With r2SCAN+rVV10, we obtain for a surface O atom (bonded to Mo of the adsorbate; accepting an H bond from O; 1.6 Å above the adsorbate-free surface's top heavy atom) beside reacted MoF6 (split into F5MoO (with O from the slab, on Ga) and F (on Ga)) on hydroxyl-terminated beta-Ga₂O₃ (010) surface carrying 5.8 OH/nm² at terminal sites and 5.8 OH/nm² at bridging sites (coverage 0.73 per nm²) (remark: other products may be lower) a surface–adsorbate O–Mo bond length of 1.70 angstrom and a H···acceptor distance of the hydrogen bond accepted from O of 1.58 angstrom.

With r2SCAN+rVV10, we obtain for an O atom (bonded to Mo, and to Ta of the surface) of intact adsorbed MoOCl4 on distorted form of the adsorbate-free c-TaN(100) surface (coverage 0.65 per nm²) (remark: the thin slab distorts; the surface is metastable, as it has a lower form; partly dissociated, with a bond stretched by over 18%; at best metastable, as a reacted form is lower) an interatomic distance between bonded O and Mo atoms of 2.02 angstrom, an oxygen–tantalum bond distance to the surface of 1.85 angstrom and a height z (z = 0 at the top heavy atom of the adsorbate-free surface) of 1.6 angstrom.